Ru(0001) surface covered by a quarter monolayer of oxygen on hcp sites in a (2×2) pattern, aniline adsorbed, 1.01 nm² cell | r²SCAN+rVV10 | shortest distance from the molecule's N to the surface's Ru 2.24 Å | net Bader charge of the adsorbed molecule 0.17 e